Simulation summary

When ZrSe2 (P-3m1) is measured, the density is 5.48 g/cm³ (hexagonal) and the cohesive energy is 5.09 eV per atom (heats of formation).
Task: estimate the GGA-PBE result for ZrSe2 (P-3m1).
Answer: mass density 4.81 g cm⁻³, energy above the convex hull of competing phases -109 meV atom⁻¹ and cohesive energy (E_coh) 5.17 eV atom⁻¹

Q: What does HSE give for Ba2MnTeO6 (Fm-3m, No. 225)?
A: The calculated direct gap E_g^dir is 2.56 eV, the mass density is 6.62 g cm⁻³ and the energy above the convex hull of competing phases is -42 meV atom⁻¹.